VNb2TaC4 (Pmm2) was studied in hybrid DFT (HSE06), where its calculated energy gap equals 0.00 eV. Within HSEsol, Ni3C (R-3c) (+1% biaxial strain parallel to (10-10)) is found to have a calculated energy gap of 0.00 eV.